Calculations on the ligand transfer F* + BCl3 → Cl* + BFCl2, which hands Cl to a top Al atom (originally bonded to 4 F and 2 O) on amorphous AlOF (a-AlOF) (1.39 nm² surface cell) with HSE06-D3(BJ)//r2SCAN+rVV10 (remark: r2SCAN+rVV10 missed its lab check on barriers; a lower path may exist; much of the barrier may be the way back from a partly reacted state; one site of one small amorphous model; the barrier may be largely the molecule's release from another site; the starting site has a lower form) yield an E_a from the adsorbed state of 0.50 eV, a transition-state energy relative to the separated reactants of -0.11 eV, a transition-state energy relative to the adsorbed products of 0.83 eV and an overall energy barrier, desorption included (largest energy rise from any state to any later state) of 0.60 eV.
With transition-state theory on r2SCAN-D4//ωB97M-V, we obtain for the gas-phase reaction Zr(MeCp)(OiPr)3 → Zr(MeCp)H(OiPr)2 + Me2CO (remark: not checked against measurements; the saddle lies below the separated products) a common logarithm of the unimolecular rate coefficient in the high-pressure limit (s⁻¹), 200 °C of -8.4, a common logarithm of the unimolecular rate coefficient in the high-pressure limit (s⁻¹), 300 °C of -4.8 and a common logarithm of the unimolecular rate coefficient in the high-pressure limit (s⁻¹), 400 °C of -2.2.
With r2SCAN+rVV10, we obtain for the reaction SnCl4(g) → SnCl3* + Cl* (dissociative adsorption) at neighbouring atoms of two dimers in one row (bare Ge and bare Ge) on H/Si(001)-(2×1), H-covered everywhere but the reaction site (2.36 nm² surface cell) a difference in zero-point energy between the product and the separated reactants (product minus reactants) of 0.03 eV.
Calculations on an O atom (bonded to 1 Ga and 3 Zn at 1.82 to 2.46 Å) in amorphous multicomponent oxide with In, Ga and Zn cations in a mole ratio of 4:2:3 (pristine, quenched model 5) with r2SCAN with semicore states (remark: such values missed their lab check; a learned potential made the glass) yield a nuclear quadrupole coupling constant C_Q of ¹⁷O of -3.90 MHz.